Calculated properties

DFT-PBEsol predicts that a (100) slab of Ag-In compound AgIn$_4$ (I4/m) (6.9 Å thick) (remark: doubtful) has a density of states within about 0.2 eV of the Fermi energy of 0.483 states/eV per atom.
HSE12s predicts that a (110) slab of Co-Pt-Ni-Al compound CoPtNi$_2$Al$_2$ (P4mm) (8.0 Å thick) has a density of states within about 0.2 eV of the Fermi energy of 0.343 states/eV per atom, a degree of spin polarisation around E$_F$ of -2.33 % and a largest on-site spin moment of 2.025 Bohr magnetons.
DFT-r2SCAN predicts that ScCu2Al (Fm-3m) has a density of states within about 0.2 eV of the Fermi energy of 0.365 states/eV per atom and a Fermi velocity averaged over the Fermi surface of 5.944 10⁵ m/s.
rVV10 gives a (001) slab of uranium molybdenum carbide UMoC$_2$ (Pnma) (5.5 Å thick) a density of states within about 0.2 eV of the Fermi energy of 1.252 states/eV per atom.
DFT-PBEsol predicts that a (100) slab of hafnium nickel boride HfNi$_2$B$_2$ (I4/mmm) (10.2 Å thick) has a density of states within about 0.2 eV of the Fermi energy of 0.759 states/eV per atom.
DFT-PBEsol gives a (100) slab of Eu-Zn-Sn compound EuZn$_2$Sn$_2$ (P4/nmm) (9.1 Å thick) a density of states within about 0.2 eV of the Fermi energy of 0.845 states/eV per atom, a degree of spin polarisation around E$_F$ of 68.23 % and a largest on-site spin moment of 6.892 Bohr magnetons.
DFT-PBEsol predicts that a thin (101)-oriented layer of Sc-Ru-Pt compound Sc$_3$Ru$_2$Pt (approx. thickness: 12 Å, orientation: {310} (parent cubic basis), substitution: Rh for outermost Ru) (remark: doubtful) has a density of states within about 0.2 eV of the Fermi energy of 0.514 states/eV per atom.
HISS predicts that a (100) slab of Ta-Ru-Rh-Ga compound TaRuRhGa (I-4m2) (6.2 Å thick) has a density of states within about 0.2 eV of the Fermi energy of 0.655 states/eV per atom.
DFT-r2SCAN gives the Ir-Sn compound Ir$_2$Sn$_3$ (C2/c) a density of states within about 0.2 eV of the Fermi energy of 0.341 states/eV per atom.
DFT (LDA) gives a sheet of V2MoSe6 (C2/m) (1 layer) (remark: doubtful: the average over energy may be far from the value at the Fermi level itself, and can even change the other way) a density of states within about 0.2 eV of the Fermi energy of 0.370 states/eV per atom.
DFT-PBEsol predicts that a thin (110)-oriented layer of Fe-Pt-Ni compound Fe$_4$PtNi (thickness t ≈ 8 Å (ordered-cell indices), Ru substitution at the outermost Fe sites) has a density of states within about 0.2 eV of the Fermi energy of 1.263 states/eV per atom, a degree of spin polarisation around E$_F$ of -10.53 % and a largest on-site spin moment of 2.514 Bohr magnetons.
r2SCAN+rVV10 gives a (100) slab of ytterbium ruthenium silicide YbRu$_2$Si$_2$ (I4/mmm) (8.3 Å thick) a density of states within about 0.2 eV of the Fermi energy of 0.452 states/eV per atom.
SG4 predicts that the (100) surface of CaRh2GaGe (I4mm) (8.3 Å film) has a density of states within about 0.2 eV of the Fermi energy of 0.585 states/eV per atom.
DFT-r2SCAN predicts that the (010) surface of HfNb2P (Cmcm) (4.9 Å film) (remark: doubtful) has a density of states within about 0.2 eV of the Fermi energy of 1.075 states/eV per atom.
DFT-r2SCAN predicts that the (110) surface of Pt5Cu (P4/mmm) (7.8 Å film) (remark: doubtful) has a density of states within about 0.2 eV of the Fermi energy of 1.308 states/eV per atom.
DFT-PBEsol gives the Ag-Cu compound Ag$_8$Cu (P-31m) a density of states within about 0.2 eV of the Fermi energy of 0.237 states/eV per atom, a VRH shear modulus G of 32.80 GPa, a VRH-averaged elastic modulus E of 90.34 GPa, a C11 of 179.7 GPa, a C12 of 100.3 GPa and a C13 of 86.55 GPa.
DFT-r2SCAN predicts that a thin (001)-oriented layer of V-W compound V$_2$W$_5$ (approx. thickness: 14 Å, orientation: {310} (parent cubic basis), substitution: Ta for outermost W) has a density of states within about 0.2 eV of the Fermi energy of 0.744 states/eV per atom.
DFT-r2SCAN predicts that a (100) slab of strontium nickel germanide SrNiGe$_3$ (I4mm) (4.3 Å thick) has a density of states within about 0.2 eV of the Fermi energy of 0.635 states/eV per atom.
DFT-HSE06 predicts that a (10-10) film of MgScCu2 (about 11 Å thick (on the ordered crystal's own axes)) has a density of states within about 0.2 eV of the Fermi energy of 0.535 states/eV per atom.
vdW-DF3-opt1 predicts that a (100) slab of zirconium niobium nitride Zr$_4$NbN$_4$ (I4/m) (14.1 Å thick) has a density of states within about 0.2 eV of the Fermi energy of 0.437 states/eV per atom.
DFT-PBEsol predicts that a (10-10) slab of Co-Pd compound Co$_2$Pd (P-62m) (3.9 Å thick) has a density of states within about 0.2 eV of the Fermi energy of 1.445 states/eV per atom, a degree of spin polarisation around E$_F$ of -73.18 % and a largest on-site spin moment of 2.032 Bohr magnetons.
DFT-HSE06 gives a (11-20) slab of lanthanum gold zinc silicide La$_2$AuZnSi$_2$ (P-6m2) (4.3 Å thick) a density of states within about 0.2 eV of the Fermi energy of 0.724 states/eV per atom.
DFT-PBEsol gives a (110) film of NbRuRhAl (about 8 Å thick, with Cu for the outermost Al) a density of states within about 0.2 eV of the Fermi energy of 0.737 states/eV per atom.
DFT-HSE06 predicts that a (001) slab of La$_2$AsSe (I4$_1$/amd) (12.1 Å thick) has a density of states within about 0.2 eV of the Fermi energy of 0.318 states/eV per atom.